HSE06 on r²SCAN geometries gives an O atom (bonded to 2 In and 2 Zn; 3.11 Å from the defect) at interstitial H (charge +1; as a hydroxyl; nearest metals In at 2.6 Å, Zn at 2.6 Å, Ga at 2.7 Å, In at 2.8 Å and Zn at 2.8 Å) in InGaZnO4 (amorphous, low density, 5.24 g/cm³) (remark: such values missed their lab check; a learned potential made the glass) a C_Q (e²qQ/h) of ¹⁷O of -3.88 MHz.